DFT results

tetragonal Al8Cr4Y (space group I4/mmm, tetragonal) / DFT-r2SCAN / mean net atomic charge of Y from Bader analysis 1.60 e / mean net atomic charge of Cr from Bader analysis -0.52 e / mean net atomic charge of Al from Bader analysis 0.06 e
orthorhombic ordered Mg0.5Hg0.5Te (space group Pmn21, orthorhombic) / r²SCAN+rVV10 / mean net atomic charge of Mg from Bader analysis 1.60 e / mean net atomic charge of Hg from Bader analysis 0.19 e / mean net atomic charge of Te from Bader analysis -0.89 e
trigonal LiGeSbTe3 (space group P3m1, trigonal) / r²SCAN+rVV10 / mean net atomic charge of Li from Bader analysis 0.89 e / mean net atomic charge of Ge from Bader analysis 0.46 e / mean net atomic charge of Sb from Bader analysis 0.66 e / mean net atomic charge of Te from Bader analysis -0.67 e
rhombohedral In2CaAs2O7 (space group R32, rhombohedral) / DFT-r2SCAN / mean net atomic charge of Ca from Bader analysis 1.68 e / mean net atomic charge of In from Bader analysis 1.90 e / mean net atomic charge of As from Bader analysis 1.74 e / mean net atomic charge of O from Bader analysis -1.28 e
PbTiOF4 (space group Pbcm) / r²SCAN+rVV10 / mean net atomic charge of Pb from Bader analysis 1.66 e / mean net atomic charge of Ti from Bader analysis 2.45 e / mean net atomic charge of O from Bader analysis -1.13 e / mean net atomic charge of F from Bader analysis -0.74 e
monoclinic CuSrCsBr4 (space group P21/m, monoclinic) / r²SCAN+rVV10 / mean net atomic charge of Cs from Bader analysis 0.85 e / mean net atomic charge of Sr from Bader analysis 1.60 e / mean net atomic charge of Cu from Bader analysis 0.48 e / mean net atomic charge of Br from Bader analysis -0.73 e
monoclinic RuN3H6OCl3 (space group P21/c, monoclinic) / r²SCAN+rVV10 / mean net atomic charge of Ru from Bader analysis 1.46 e / mean net atomic charge of O from Bader analysis -0.36 e / mean net atomic charge of N from Bader analysis -0.68 e / mean net atomic charge of H from Bader analysis 0.45 e / mean net atomic charge of Cl from Bader analysis -0.59 e
monoclinic AgCu2Sc8 (space group C2/m, monoclinic) / DFT-r2SCAN / mean net atomic charge of Cu from Bader analysis -1.65 e / mean net atomic charge of Ag from Bader analysis -2.17 e
cubic ScLiRb2Cl6 (space group Fm-3m, cubic) / r²SCAN+rVV10 / mean net atomic charge of Rb from Bader analysis 0.88 e / mean net atomic charge of Li from Bader analysis 0.92 e / mean net atomic charge of Sc from Bader analysis 2.02 e / mean net atomic charge of Cl from Bader analysis -0.78 e
La2AuO2 (space group I4/mmm) / DFT-r2SCAN / mean net atomic charge of La from Bader analysis 1.97 e / mean net atomic charge of Au from Bader analysis -1.25 e / mean net atomic charge of O from Bader analysis -1.35 e
hexagonal IrRu5 (space group P-62m, hexagonal) / DFT-r2SCAN / mean net atomic charge of Ru from Bader analysis 0.08 e / mean net atomic charge of Ir from Bader analysis -0.41 e
tetragonal Os2GdGeSi (space group I4mm, tetragonal) / DFT-r2SCAN / mean net atomic charge of Gd from Bader analysis 1.68 e / mean net atomic charge of Os from Bader analysis -1.18 e / mean net atomic charge of Ge from Bader analysis -0.17 e / mean net atomic charge of Si from Bader analysis 0.86 e